First-principles data

Formula	Space group	Functional	Remark	Bulk modulus [GPa]	experimental value
MgLaSn	I4/mmm	SevenNet-l3i5 (machine-learned potential)	-	50	-
YScN₂	P3m1, no. 156	PET-OMat-S (machine-learned potential)	-	171	-
YWO4	Cmmm	HSE06	-	199	-
Zr3Ru6Sn2Ge	Immm	PBEsol	-	217	-
Sc6GaN7	R-3	PBEsol	-	212	-
MgCdZnO₃	R3m, no. 160	HSEsol	-	128	-
TaAgPtZn	I-4m2, no. 119	PBEsol	-	196	-
Mg₂Ni₃As	R-3m, no. 166	PBEsol	-	132	-
TaNiGa	I4mm, no. 107	HSE06	-	192	-
Ag2CuMg	Pmm2	r2SCAN	-	90	-
Hf2TiV3In2C2	Fmmm	SevenNet-0 (machine-learned potential)	-	185	-
In₃GaAl₂P₂As₄	P1, no. 1	PBEsol	-	67	-
MgBeGe₂As₄	I-4, no. 82	PET-OMAD-S (machine-learned potential)	-	61	-
Nb₄Mo₃Ir	Pmmm, no. 47	MACE-MPA-0 (machine-learned potential)	-	250	-
Ti3TaRu4	P4/mmm	PET-OMat-S (machine-learned potential)	-	215	-
HfInSn	Cmcm	SevenNet-0 (machine-learned potential)	-	83	-
thallium mononitrate	R3m, no. 160	PBEsol	-	17	TlNO3 (Pnma): bulk modulus 23.5 GPa
CsKRbIrH₆	F-43m, no. 216	BEEF-vdW	-	23	-
SrMgOTe	P6₃mc, no. 186	HSE06	-	47	-
HgZn₃SeTe₃	R3m, no. 160	Stillinger-Weber (force field)	-	54	-
HfScIn	P4/nmm, no. 129	PBEsol	-	78	-
In₂Al₅As₄Bi₃	R3m, no. 160	PET-OMat-S (machine-learned potential)	-	46	-
ZrAuAl	F-43m, no. 216	PBEsol	-	128	-
Ca₂Mg₃Pd₂	C2/m, no. 12	PBEsol	-	51	-
RbCdTlCl₆	P312, no. 149	PET-MAD-S 1.6 (machine-learned potential)	-	15	-
CdHf₃N₄	Pm-3m, no. 221	PET-MAD-S 1.6 (machine-learned potential)	-	237	-
Ba₂ZnO₃	Cmc2₁, no. 36	rigid-ion Morse (force field)	doubtful	56	-
TiPtAu₂	P4/mmm, no. 123	PET-OMat-S (machine-learned potential)	-	168	-
Ti₃S	R-3c, no. 167	MACE-MPA-0 (machine-learned potential)	-	117	-
SnZrI5Cl	P1	PBEsol	-	14	-
Fe₆GaGe	P4/mmm, no. 123	PBEsol	-	207	-
MgSc₂SeSTe₂	P1, no. 1	PBEsol	-	20	-